* In3AuAl3Ge2 (space group P-62m), -2.4% biaxial strain in the (10-10) plane: r2SCAN meta-GGA D(E) averaged from about 0.2 eV below to about 0.2 eV above E_F 0.316 states/eV per atom, mean in-plane normal stress in the tension-positive convention -1.993 GPa
* Hf3TiSe8 (space group R-3m), at 1.5 GPa: r²SCAN+D3(BJ) volume 23.9 Å3/atom